rVV10 run on Au2Bi2PNCl2 in R3m, at 3 GPa finished: density of electronic states g(E) within roughly 0.2 eV on either side of the Fermi level = 0.305 states/eV per atom
LDA run on Pd3Bi2AlCl2 in I-4m2 finished: density of electronic states g(E) within roughly 0.2 eV on either side of the Fermi level = 0.308 states/eV per atom